| crystal | symmetry | case | functional | remark | lattice thermal conductivity at 300 K (perpendicular to c) [W/(m K)] | lattice thermal conductivity at 300 K (along c) [W/(m K)] |
|---|---|---|---|---|---|---|
| 4H-SiC | P63mc | interstitial Ta, 4H polytype, charge +3, no free-carrier scattering, 1e20 defects/cm³ | HSE06 (partly with r²SCAN force constants) + T-matrix and Boltzmann transport | the same calculation in r2SCAN missed its lab check on dopants that give free carriers; the defect's scattering is probably a little low; from a small supercell, whose images affect the defect strongly | 105 | 93.0 |